dissociation of adsorbed NH3 into adsorbed NH2 and H on Ru(0001) with 1.3 preadsorbed ethylbenzene molecules per nm², 1.59 nm² cell, PhEt: ethylbenzene / optB88-vdW//rev-vdW-DF2 (remark: the same calculation in rev-vdW-DF2 missed its lab check on clean surfaces' barriers) / Ea from the adsorbed reactant 1.36 eV / Ea,rev (from separately adsorbed products) 1.49 eV / transition-state energy relative to the gas-phase reactant 0.39 eV
CH3N* dissociation to CH3* + N* at the (111) surface of molybdenum / optB88-vdW//rev-vdW-DF2 (remark: the same calculation in rev-vdW-DF2 missed its lab check) / Ea from the adsorbed reactant 1.04 eV